rev-vdW-DF2//r2SCAN+rVV10 gives the etch step (*CH2)(*O)2SiF + HF(g) + NH3(g) → (*O)2SiF2 + *CH3 + NH3(g) (HF breaking the Si-C back bond, with NH3 as the proton's relay; CH2 in place of one of the site's O neighbours) on hydroxylated (101) surface of α-cristobalite SiO2 with 4.9 single silanol groups nm⁻² (surface area of 1.63 nm² per cell) (remark: r2SCAN+rVV10 missed its lab check on barriers) an intrinsic activation energy (relative to the adsorbed reactant) of 2.30 eV, an ETS relative to the separated reactants of 0.79 eV and a transition-state energy relative to the adsorbed products of 1.71 eV.
r2SCAN molecular dynamics predicts that one impact of a neutral 50 eV Ar atom on rearranged form of amorphous Al2O3 with F (incident along the normal, aimed at a point 0.1 Å from the middle of the widest gap between the top atoms, on a line that passes 0.39 Å from Al 1.4 Å below the top and 1.55 Å from O 0.9 Å below the top, slab at 0 K, depths below the host's highest atom, negative above it) (remark: one trajectory, not a mean; a learned potential made the glass) has a change in potential energy ΔU at t = 33.1 fs of 17.54 eV, a change in potential energy ΔU at t = 52.9 fs of 26.64 eV, a change in potential energy ΔU at t = 102.1 fs of 27.34 eV, a change in potential energy ΔU at t = 124.8 fs of 24.23 eV, a change in potential energy ΔU at t = 146.2 fs of 22.78 eV and a change in potential energy ΔU at t = 187.4 fs of 21.22 eV.
DFT (r2SCAN) gives substitutional Li on the B site in cubic BN (F-43m, cubic) a Bader charge of the Li atom in charge state +1 of 0.84 e, a Bader charge of the Li atom in charge state 0 of 0.83 e and a Bader charge of the Li atom in charge state -2 of 0.82 e.
PBE0-D3(BJ)//ωB97X-D3(BJ) predicts that the formation of Cr(NH2O)(OH)Cl2 from CrO2Cl2 and NH3 via gas-phase addition (remark: not checked against measurements; spin-contaminated; part of the path wasn't followed, so the barrier may be higher; one step's saddle wasn't found in DFT) has an enthalpy of the singlet transition state for step 1 of 2 relative to the separated reactants at 298 K of 76.3 kJ mol⁻¹.
ωB97M-V//ωB97X-D3(BJ) gives the gas-phase silylation reaction WO2Cl2 + Si2Cl6 → WO2(SiCl3)Cl + SiCl4 (remark: not checked against measurements) a ΔH_rxn at 298 K of 25.5 kJ mol⁻¹, a Gibbs free energy of the products relative to the reactants at 100 °C and 1 bar of 24.0 kJ mol⁻¹, a Gibbs free energy of the products relative to the reactants at 200 °C and 1 bar of 23.7 kJ mol⁻¹, a Gibbs free energy of the products relative to the reactants at 300 °C and 1 bar of 23.5 kJ mol⁻¹ and a Gibbs free energy of the products relative to the reactants at 400 °C and 1 bar of 23.2 kJ mol⁻¹.
r2SCAN+rVV10 gives a surface O atom (bonded to H and Zn, and to Al of the adsorbate; accepting an H bond from O; 0.1 Å above the adsorbate-free surface's top heavy atom) beside the adsorbed product of the step O-H* + AlMe3 → O-AlMe2* + CH4 on hydroxylated ZnO(10-10) surface of wurtzite with 3.0 terminal OH, 3.0 bridging OH and 3.0 H2O molecules per nm² (0.75 nm⁻² coverage) (remark: the product may have lower forms) a length of the O–H bond of 0.97 Å, a length of the O–Zn bond of 1.98 Å, a surface–adsorbate O–Al bond length of 1.88 Å and a H···A hydrogen-bond length (accepted from O) of 2.00 Å.
DFT (r2SCAN) predicts that a Ga atom (bonded to 4 O; 3.83 Å from the defect) at an O vacancy (charge 0; the missing O was bonded to 3 Ga; nearest metals Ga at 1.5 Å, Ga at 1.6 Å, Ga at 2.4 Å, In at 3.4 Å and Ga at 3.4 Å) in indium gallium oxide (amorphous, 1 In per 1 Ga) (remark: such values missed their lab check; a learned potential made the glass) has a C_Q (e²qQ/h) of ⁷¹Ga of 13.5 MHz and an electric field gradient asymmetry parameter of 0.67.
r2SCAN+rVV10 gives rock salt GaN with Be on 8.33% of the cation sites and Zr on 8.33% of the cation sites (stress-free, one quasi-random Ga40Be4Zr4N48 cell) an effective coordination number of N of 5.2 and an average length of bonds to N of 2.068 Å.
DFT (r2SCAN) gives Pnma NiSi(010) ∥ TaN(0001) (WC-type, Ta-terminated) coincidence interface with B on an Si site (1 solute per 1.42 nm², 5:19 surface unit cell match, twist angle 7.4°, TaN strain 3.5% and -3%) (remark: not checked against measurements; an idealized interface, with no sites tried inside the TaN; the host has moments that may be an artifact; the conductor would break within itself first) an E_seg^FS, substitutional solute from bulk NiSi to the NiSi fracture surface (negative = bound) of -0.76 eV.
DFT (r2SCAN) gives Si3Ge in the P-4m2 structure with 2.08% substitution of Si by O (7.5×10²⁰ cm⁻³) (ordered alloy, neutral dopant supercell, mm2 site bonded to 2 Si and 2 Ge, cell not relaxed after doping (undoped r2SCAN lattice), no spin-orbit) (remark: not checked against measurements; the valence band edge is ill-defined) a dopant-induced energy shift of the lowest-lying state split from the valence-band edge of -0.244 eV, a spectral weight in the lowest-energy level arising from valence band edge splitting of 24 %, a doping-induced shift of the second-lowest sublevel of the split valence band edge of -0.171 eV, a spectral weight of the second-lowest VBM-derived level of 43 %, a doping-induced energy shift of the 3rd-lowest sublevel of the split valence band edge of 0.473 eV and a weight of the third-lowest level split from the VBM of 20 %.
PBEsol on r2SCAN geometries predicts that an extra Sb atom in amorphous TiN (relaxed from the largest voids, mean over sites) (remark: not checked against measurements; a learned potential made the glass; the glass settled further at some sites; an estimate, as the glass settled further at some sites) has a solution energy relative to bulk Sb of 2.08 eV.
DFT (r2SCAN) gives substitutional Pt on the Mg site in rutile MgF2 (P42/mnm, tetragonal) (remark: this charge state isn't settled) a shortest Pt–F bond length, q = -2 of 2.00 Å, an off-center distance of the Pt dopant, charge state -2 of 1.15 Å, a shortest Pt–F bond length, q = -4 of 2.55 Å and an off-center distance of the Pt dopant, charge state -4 of 1.71 Å.
hybrid DFT (HSE06) gives Zn on Ga's site next to Zn on Ga's site in β-Ga2O3 (C2/m) (charge -1, spin 1/2, on the Ga site with 4 O at a mean 1.84 Å and the Ga site with 4 O at a mean 1.84 Å, about Cs symmetry, nucleus: Zn with 4 O at 1.89 to 1.99 Å, part of the defect, 1.99 Å from the atom with the most spin, mean of 2 alike) (remark: the isotropic part lacks core polarization) a ⁶⁷Zn A-tensor principal value closest to zero of -11.7 MHz, a ⁶⁷Zn HFC tensor eigenvalue of intermediate magnitude of -12.0 MHz and a ⁶⁷Zn principal hyperfine coupling constant (largest in magnitude) of -16.7 MHz.
ωB97X-D3(BJ) predicts that the gas-phase ligand exchange Cu(dmap)2 + BCl3 → Cu(dmap)Cl + BCl2OCH(CH2N(CH3)2)(CH3) (dmap: 1-dimethylamino-2-propoxide) has an internuclear separation of the reacting Cu–O bond in the first reactant of 1.88 Å, a Mayer bond order of the first reactant's reacting copper–oxygen bond of 1.17, a Hirshfeld partial charge on the Cu atom of the first reactant of 0.57 e, a d(B–Cl) of the reacting bond in the second reactant of 1.74 Å, a Mayer bond order (MBO) of the reactive B–Cl bond in the second reactant of 1.33 and a charge on the boron centre in the second reactant by Hirshfeld partitioning of 0.16 e.
PBEsol ΔSCF on r2SCAN+rVV10 geometries predicts that a surface Ni atom (bonded to 6 Al and 3 Ni, and to W of the adsorbate; 0.2 Å below the adsorbate-free surface's top heavy atom) beside intact adsorbed WCl6 on clean (110)-oriented NiAl surface (1.08 nm⁻² coverage) (remark: its lab check passed, but had no case like this; partly dissociated, with a bond stretched by over 18%; may be in another magnetic state; at best metastable, as a reacted form is lower) has a Ni 2p3/2 binding energy (referenced to the Fermi level, calibrated to one measured line) of 852.92 eV and an EB(Ni 2p3/2) − EB(substrate Ni 2p3/2) of 0.05 eV.
DD-PBE0 on HSE06 geometries gives substitutional Sc on the Al site next to interstitial N in AlN (charge 0, spin 1/2, about Cs symmetry, nucleus: N with 4 Al at 1.87 to 1.90 Å, 2.74 Å from the atom with the most spin, mean of 2 alike) a ¹⁴N isotropic hyperfine coupling constant of 8.83 MHz, an axial part b of the ¹⁴N hyperfine interaction (A∥ = a_iso + 2b) of 1.97 MHz and a net spin within the atom's Voronoi cell of 0.036 electrons.
LAK on r2SCAN geometries gives a Zn atom (bonded to 4 O; 3.13 Å from the defect) at an O vacancy holding two H (charge 0; as two H on metals; the missing O was bonded to 1 In and 2 Ga; nearest metals Ga at 2.0 Å, In at 2.1 Å, Ga at 2.5 Å, In at 3.0 Å and Ga at 3.4 Å) in a-InGaZnO (In:Ga:Zn = 2:3:1) (remark: such values missed their lab check; a learned potential made the glass) a C_Q(⁶⁷Zn) of 27.2 MHz.
DFT (r2SCAN) gives near-interface oxygen vacancy in a-La2O3/a-HfO2 (at a depth of 2.3 Å in amorphous La2O3 from interface 1, 4-fold coordinated by La) (remark: one site in one model; a lower electronic state wasn't relaxed; not converged with the cell's size; the same calculation in HSE06 missed its lab check) an effective correlation energy U for defect charge q = -1 of 0.47 eV.
rev-vdW-DF2 predicts that MoI4* + SiI3* -> MoI3* + SiI4* on Si-terminated Mo5Si3 (110) (remark: this method puts whole depositions too far uphill) has a reaction energy at infinite separation of the adsorbed species of -1.78 eV.
CCSD(T)//ωB97X-D3(BJ) gives the gas-phase protolysis SnCl4 + HBr → SnBrCl3 + HCl a ΔH_rxn at 298 K of -14.8 kJ mol⁻¹.
HSE06//r2SCAN+rVV10 gives β-Si3N4(10-10) after N → 3 Br substitution at 3.0 sites/nm² on the clean surface (surface area of 1.32 nm² per cell) (remark: a rebuilt layer, which a real surface needn't reach; this coverage is unstable against its neighbours, or a lower structure was missed) a valence-band maximum (VBM) of the upper half-slab on the absolute vacuum scale of -7.32 eV and an E_CBM − E_vac for the slab's top half of -2.15 eV.
RPBE on r2SCAN+rVV10 geometries predicts that a short-circuited Pt(110)/ZrO2(001)/Pt(110) capacitor with a monoclinic (P21/c) film (film of 8 cation layers held to the polar phase's cell, 2-fold axis a along the polar phase's long axis, face-centred cubic Pt in-plane strained to the film, abrupt, single domain) (remark: the same calculation in HSE06 missed its lab check; the electrode is strained by up to 5.3%; an electrode reconstructed) has a conduction band offset from the electrode Fermi level, mean of both interfaces of 1.54 eV and a two-interface average hole barrier Φh of 2.22 eV.
DFT (r2SCAN) predicts that a regular Si-Si bond with added Cl near the interface of SiO2 on Si0.75Ge0.25(001) strained to Si (1.6 Å into the Si0.75Ge0.25 from interface 1) (remark: one site in one model; the passivant doesn't stay bonded at the defect; the defect moves or rebonds away from this site; its depth differs with its charge; not checked against measurements) has a dissociation energy for release of a free Cl atom, defect charge q = +1 in both initial and final states of 2.91 eV, a dissociation energy for release of a free Cl atom, defect charge q = 0 in both initial and final states of 1.78 eV and a Cl BE w.r.t. isolated atom (Fermi level at Si0.75Ge0.25 VB maximum, positive = bound) of 1.78 eV.
harmonic transition-state theory on r2SCAN+rVV10//rev-vdW-DF2 gives the reaction Rh(MeCp)(chd)* → Rh(chd)* + (MeCp)* on Rh(111) precovered with 1.3 (MeCp) per nm² (1.57 nm² cell, chd: 1,3-cyclohexadiene) (remark: the same calculation in rev-vdW-DF2 missed its lab check on clean surfaces' barriers; the saddle is mainly another motion than the bond's breaking; the slab's lower magnetic state isn't used; may be too fast, as any rise to the separated fragments isn't counted) a log10 of the forward rate constant in s⁻¹ at 200 °C of 6.4, a log10 of the forward rate constant in s⁻¹ at 300 °C of 7.3 and a log10 of the forward rate constant in s⁻¹ at 400 °C of 7.9.